Calculated properties

LiGaO2 (Pna21); DFT-LDA; formation energy per atom -2.23 eV per atom
AlFe₃NaSi (Immm, no. 71); DFT (PBE); formation energy per atom 0.02 eV per atom
ordered Hg₀.₅Cd₀.₅S₀.₅Te₀.₅ (P-4m2, no. 115); PBE+D3(BJ); formation energy per atom -0.38 eV per atom
MoHfS₄ (Pm, no. 6); DFT-LDA (remark: doubtful: it includes the strain energy of another functional's geometry); formation energy per atom -1.19 eV per atom
ordered BTa₀.₅Nb₀.₅O₄ (I-4m2, no. 119); DFT (PBEsol) (remark: doubtful: it includes the strain energy of another functional's geometry); formation energy per atom -2.82 eV per atom
Al₄Ni₃Ag (P4/mmm, no. 123); PET-OMat-S (machine-learned potential); formation energy per atom -0.50 eV per atom
Zn₅MgTe₆ (R3, no. 146); DFT (PBEsol); formation energy per atom -0.46 eV per atom
Pt₄Gd₃Ge₄ (I-43m, no. 217); PBE+U; formation energy per atom -0.78 eV per atom